Compound & Symmetry & Case & Theory & Remark & Result \\
\hline
GaAl$_{5}$N$_{6}$ & P31m, No. 157 & neutral antisite gallium on the nitrogen sublattice (Ga$_\text{N}$) (site 1 of 3), 36-atom simulation cell & LDA & - & theoretical maximum gap around the Fermi energy 1.829 eV; theoretical highest occupied to lowest unoccupied eigenvalue gap 0.046 eV \\
As$_{4}$P$_{3}$Br$_{3}$ & Cm, No. 8 & 2D sheet, 2 monolayers & PBE+D3(BJ) & doubtful & conduction band minimum below the vacuum level 4.58 eV \\